Calculated properties

| formula | symmetry | functional | formation energy [eV/atom] |
|---|---|---|---|
| Ba18Sr35CaO54 | P1, no. 1 | r²SCAN | -2.88 |